DFT results

- an isolated pair of neutral B and Mg atoms, lowest electronic state found, the interaction energy over the bare nuclei's repulsion: scalar-relativistic r²SCAN (remark: not checked against measurements) V(r)/[Z₁Z₂e²/(4πε₀r)] at a separation of 2.2 Å -0.00211
- neutral Mn atom interacting with a second neutral Mn atom in vacuum, screened-to-unscreened ratio of the internuclear potential, for the lowest state found: scalar-relativistic r²SCAN (remark: not checked against measurements) V(r)/[Z₁Z₂e²/(4πε₀r)] at a separation of 1.1 Å 0.00357, V(r)/[Z₁Z₂e²/(4πε₀r)] at a separation of 1.2 Å 0.00209, V(r)/[Z₁Z₂e²/(4πε₀r)] at a separation of 1.3 Å 0.00121, V(r)/[Z₁Z₂e²/(4πε₀r)] at a separation of 1.4 Å 0.000743, V(r)/[Z₁Z₂e²/(4πε₀r)] at a separation of 1.5 Å 0.000538, V(r)/[Z₁Z₂e²/(4πε₀r)] at a separation of 1.6 Å 0.000475
- isolated Ca⁰–Re⁰ atom pair, screened-to-unscreened ratio of the internuclear potential, for the lowest state found: scalar-relativistic r²SCAN (remark: not checked against measurements; lacks spin-orbit coupling, which matters here) V(r)/[Z₁Z₂e²/(4πε₀r)] at a separation of 1.6 Å 0.000572, V(r)/[Z₁Z₂e²/(4πε₀r)] at a separation of 1.8 Å 0.000205, V(r)/[Z₁Z₂e²/(4πε₀r)] at a separation of 2 Å 2.93e-05, V(r)/[Z₁Z₂e²/(4πε₀r)] at a separation of 2.2 Å -5.43e-05, V(r)/[Z₁Z₂e²/(4πε₀r)] at a separation of 2.4 Å -8.76e-05
- isolated K⁰–Zr⁰ atom pair, screened-to-unscreened ratio of the internuclear potential, for the lowest state found: scalar-relativistic r²SCAN (remark: not checked against measurements; r2SCAN's free Zr atom has a configuration that isn't the lowest in CCSD(T)) V(r)/[Z₁Z₂e²/(4πε₀r)] at a separation of 1.6 Å 0.00202, V(r)/[Z₁Z₂e²/(4πε₀r)] at a separation of 1.8 Å 0.00105, V(r)/[Z₁Z₂e²/(4πε₀r)] at a separation of 2 Å 0.000530, V(r)/[Z₁Z₂e²/(4πε₀r)] at a separation of 2.2 Å 0.000262, V(r)/[Z₁Z₂e²/(4πε₀r)] at a separation of 2.4 Å 0.000112, V(r)/[Z₁Z₂e²/(4πε₀r)] at a separation of 2.6 Å 9.56e-06
- isolated Fe⁰–I⁰ atom pair, screened-to-unscreened ratio of the internuclear potential, for the lowest state found: scalar-relativistic r²SCAN (remark: not checked against measurements) V(r)/[Z₁Z₂e²/(4πε₀r)] at a separation of 0.3 Å 0.130, V(r)/[Z₁Z₂e²/(4πε₀r)] at a separation of 0.35 Å 0.102, V(r)/[Z₁Z₂e²/(4πε₀r)] at a separation of 0.4 Å 0.0818, V(r)/[Z₁Z₂e²/(4πε₀r)] at a separation of 0.45 Å 0.0662, V(r)/[Z₁Z₂e²/(4πε₀r)] at a separation of 0.5 Å 0.0528, V(r)/[Z₁Z₂e²/(4πε₀r)] at a separation of 0.6 Å 0.0340
- an isolated pair of neutral Br and Ir atoms, lowest electronic state found, the interaction energy over the bare nuclei's repulsion: scalar-relativistic r²SCAN (remark: not checked against measurements) V(r)/[Z₁Z₂e²/(4πε₀r)] at a separation of 0.35 Å 0.0829, V(r)/[Z₁Z₂e²/(4πε₀r)] at a separation of 0.4 Å 0.0651, V(r)/[Z₁Z₂e²/(4πε₀r)] at a separation of 0.45 Å 0.0517, V(r)/[Z₁Z₂e²/(4πε₀r)] at a separation of 0.5 Å 0.0409, V(r)/[Z₁Z₂e²/(4πε₀r)] at a separation of 0.6 Å 0.0257, V(r)/[Z₁Z₂e²/(4πε₀r)] at a separation of 0.7 Å 0.0170
- an isolated pair of neutral Ge and Nb atoms, lowest electronic state found, the interaction energy over the bare nuclei's repulsion: scalar-relativistic r²SCAN (remark: not checked against measurements) V(r)/[Z₁Z₂e²/(4πε₀r)] at a separation of 2.2 Å -0.000266
- isolated Sr⁰–Mo⁰ atom pair, screened-to-unscreened ratio of the internuclear potential, for the lowest state found: scalar-relativistic r²SCAN (remark: not checked against measurements) V(r)/[Z₁Z₂e²/(4πε₀r)] at a separation of 0.8 Å 0.0171, V(r)/[Z₁Z₂e²/(4πε₀r)] at a separation of 0.9 Å 0.0122, V(r)/[Z₁Z₂e²/(4πε₀r)] at a separation of 1 Å 0.00865, V(r)/[Z₁Z₂e²/(4πε₀r)] at a separation of 1.1 Å 0.00608, V(r)/[Z₁Z₂e²/(4πε₀r)] at a separation of 1.2 Å 0.00430, V(r)/[Z₁Z₂e²/(4πε₀r)] at a separation of 1.3 Å 0.00305
- an isolated pair of neutral Cr and Mn atoms, lowest electronic state found, the interaction energy over the bare nuclei's repulsion: scalar-relativistic r²SCAN (remark: not checked against measurements) V(r)/[Z₁Z₂e²/(4πε₀r)] at a separation of 1.1 Å 0.00349, V(r)/[Z₁Z₂e²/(4πε₀r)] at a separation of 1.2 Å 0.00199, V(r)/[Z₁Z₂e²/(4πε₀r)] at a separation of 1.3 Å 0.00108, V(r)/[Z₁Z₂e²/(4πε₀r)] at a separation of 1.4 Å 0.000592, V(r)/[Z₁Z₂e²/(4πε₀r)] at a separation of 1.5 Å 0.000354, V(r)/[Z₁Z₂e²/(4πε₀r)] at a separation of 1.6 Å 0.000248
- an isolated pair of neutral Ne and Se atoms, lowest electronic state found, the interaction energy over the bare nuclei's repulsion: scalar-relativistic r²SCAN (remark: not checked against measurements) V(r)/[Z₁Z₂e²/(4πε₀r)] at a separation of 1 Å 0.0106, V(r)/[Z₁Z₂e²/(4πε₀r)] at a separation of 1.1 Å 0.00720, V(r)/[Z₁Z₂e²/(4πε₀r)] at a separation of 1.2 Å 0.00498, V(r)/[Z₁Z₂e²/(4πε₀r)] at a separation of 1.3 Å 0.00352, V(r)/[Z₁Z₂e²/(4πε₀r)] at a separation of 1.4 Å 0.00254, V(r)/[Z₁Z₂e²/(4πε₀r)] at a separation of 1.5 Å 0.00189
- an isolated pair of neutral Pd and Xe atoms, lowest electronic state found, the interaction energy over the bare nuclei's repulsion: scalar-relativistic r²SCAN (remark: not checked against measurements) V(r)/[Z₁Z₂e²/(4πε₀r)] at a separation of 0.8 Å 0.0155, V(r)/[Z₁Z₂e²/(4πε₀r)] at a separation of 0.9 Å 0.0111, V(r)/[Z₁Z₂e²/(4πε₀r)] at a separation of 1 Å 0.00785, V(r)/[Z₁Z₂e²/(4πε₀r)] at a separation of 1.1 Å 0.00546, V(r)/[Z₁Z₂e²/(4πε₀r)] at a separation of 1.2 Å 0.00378, V(r)/[Z₁Z₂e²/(4πε₀r)] at a separation of 1.3 Å 0.00262
- an isolated pair of neutral Fe and Zr atoms, lowest electronic state found, the interaction energy over the bare nuclei's repulsion: scalar-relativistic r²SCAN (remark: not checked against measurements; r2SCAN's free Zr atom has a configuration that isn't the lowest in CCSD(T)) V(r)/[Z₁Z₂e²/(4πε₀r)] at a separation of 0.9 Å 0.00980, V(r)/[Z₁Z₂e²/(4πε₀r)] at a separation of 1 Å 0.00625, V(r)/[Z₁Z₂e²/(4πε₀r)] at a separation of 1.1 Å 0.00392, V(r)/[Z₁Z₂e²/(4πε₀r)] at a separation of 1.2 Å 0.00235, V(r)/[Z₁Z₂e²/(4πε₀r)] at a separation of 1.3 Å 0.00129, V(r)/[Z₁Z₂e²/(4πε₀r)] at a separation of 1.4 Å 0.000582
- isolated Mn⁰–In⁰ atom pair, screened-to-unscreened ratio of the internuclear potential, for the lowest state found: scalar-relativistic r²SCAN (remark: not checked against measurements) V(r)/[Z₁Z₂e²/(4πε₀r)] at a separation of 0.7 Å 0.0236, V(r)/[Z₁Z₂e²/(4πε₀r)] at a separation of 0.8 Å 0.0163, V(r)/[Z₁Z₂e²/(4πε₀r)] at a separation of 0.9 Å 0.0117, V(r)/[Z₁Z₂e²/(4πε₀r)] at a separation of 1 Å 0.00858, V(r)/[Z₁Z₂e²/(4πε₀r)] at a separation of 1.1 Å 0.00627, V(r)/[Z₁Z₂e²/(4πε₀r)] at a separation of 1.2 Å 0.00457
- isolated Ga⁰–As⁰ atom pair, screened-to-unscreened ratio of the internuclear potential, for the lowest state found: scalar-relativistic r²SCAN (remark: not checked against measurements) V(r)/[Z₁Z₂e²/(4πε₀r)] at a separation of 0.6 Å 0.0366, V(r)/[Z₁Z₂e²/(4πε₀r)] at a separation of 0.7 Å 0.0251, V(r)/[Z₁Z₂e²/(4πε₀r)] at a separation of 0.8 Å 0.0162, V(r)/[Z₁Z₂e²/(4πε₀r)] at a separation of 0.9 Å 0.0105, V(r)/[Z₁Z₂e²/(4πε₀r)] at a separation of 1 Å 0.00697, V(r)/[Z₁Z₂e²/(4πε₀r)] at a separation of 1.1 Å 0.00472
- isolated Na⁰–Xe⁰ atom pair, screened-to-unscreened ratio of the internuclear potential, for the lowest state found: scalar-relativistic r²SCAN (remark: not checked against measurements) V(r)/[Z₁Z₂e²/(4πε₀r)] at a separation of 3.25 Å 4.16e-05, V(r)/[Z₁Z₂e²/(4πε₀r)] at a separation of 3.5 Å 2.39e-05, V(r)/[Z₁Z₂e²/(4πε₀r)] at a separation of 3.75 Å 1.23e-05
- isolated Zn⁰–Ir⁰ atom pair, screened-to-unscreened ratio of the internuclear potential, for the lowest state found: scalar-relativistic r²SCAN (remark: not checked against measurements; lacks spin-orbit coupling, which matters here) V(r)/[Z₁Z₂e²/(4πε₀r)] at a separation of 1 Å 0.00503, V(r)/[Z₁Z₂e²/(4πε₀r)] at a separation of 1.1 Å 0.00345, V(r)/[Z₁Z₂e²/(4πε₀r)] at a separation of 1.2 Å 0.00236, V(r)/[Z₁Z₂e²/(4πε₀r)] at a separation of 1.3 Å 0.00161, V(r)/[Z₁Z₂e²/(4πε₀r)] at a separation of 1.4 Å 0.00109, V(r)/[Z₁Z₂e²/(4πε₀r)] at a separation of 1.5 Å 0.000725